the gas-phase dissociation SiMe2(OH)2 → SiMe2(OH) + OH | B2GP-PLYP-D3(BJ)//ωB97X-D3(BJ) (remark: not checked against measurements) | 0 K bond dissociation energy: 5.69 eV
AlCl3 adsorbed on Al/Co-terminated CoAl(110) | rev-vdW-DF2 (remark: some starts fell apart, so it may be short-lived) | adsorption zero-point energy difference, adsorbed minus free state: 0.01 eV | net Bader charge of the adsorbate: -0.15 e | Δφ on adsorption at 0.91 nm² per adsorbate: 0.71 eV | highest-frequency harmonic mode of the adsorbate: 481 cm^-1
oxidative attack of aqueous HO2⁻ on the Si–Ge bond of the SiH(SiH3)2–GeH3 cluster model of SiGe, reactants plus 3 explicit H2O, etchant conc. 1 M, multistep oxidative route | r²SCAN-D4/SMD//B3LYP-D4 (remark: this method missed its lab check) | ΔG of the reactant complex vs. separated reactants (25 °C): 26.2 kJ mol⁻¹ | ΔG of TS1 for Si-O bond formation at 25 °C with respect to the separate reactants: 35.3 kJ mol⁻¹ | G_rel of the intermediate (adduct, 25 °C, separated reactants as reference): 14.1 kJ mol⁻¹ | Gibbs free energy of TS2 (Ge–O bond formation, Si–Ge and O–O bond cleavage, H transfer) relative to the separated reactants at 25 °C: 24.8 kJ mol⁻¹ | Gibbs free energy of the product complex relative to the separated reactants at 25 °C: -395.8 kJ mol⁻¹
BH2OC(CF3)(CHC(CF3)(O))* → hfac* + BH2* on Rh(111), hfac: hexafluoroacetylacetonate | RPBE//rev-vdW-DF2 (remark: a bond is so stretched that an adsorbate may be little more than its pieces; the barrier may be far too high, as the path may not begin at the reactant's lowest pose) | activation energy from the adsorbed reactant: 0.78 eV
wurtzite-type ZnO with Mg substituting 25% of the cations in c-axis-oriented columns, Zn36Mg12O48 periodic cell, no epitaxial constraint, relaxed lattice, free of domain walls | DFT-LDA (remark: not checked against measurements) | 33 component of the piezoelectric stress tensor e: 1.39 C m⁻² | 31 component of the piezoelectric stress tensor e: -0.67 C m⁻² | 15 component of the piezoelectric stress tensor e: -0.51 C m⁻² | e31,f: -1.42 C m⁻²
molybdenum (Mo) (Im-3m), Cu solute substituting for Mo at the 71° mixed dislocation with Burgers vector 1/2⟨111⟩, slip vector 1/2⟨111⟩ on (110), line sense along ⟨111⟩, one defect per 8.1 Å of dislocation length | RPBE on PBEsol geometries (remark: the same calculation in r2SCAN missed its lab check in other metals) | binding energy to the dislocation (positive = attractive): 0.93 eV
single Sn atom on defective monolayer h-BN (free-standing, single B vacancy) | rev-vdW-DF2 on r²SCAN+rVV10 geometries (remark: not checked against measurements; the path didn't fully converge; leaving the opening costs more) | activation energy for penetration of the sheet from the site where it lands: 3.74 eV
electron-induced loss of a singly charged fluorine cation from gas-phase MoFCl3 leaving neutral MoCl3 and 2 free electrons | PBE0-D3(BJ)//ωB97X-D3(BJ) (remark: not checked against measurements) | 0 K thermochemical threshold energy: 21.99 eV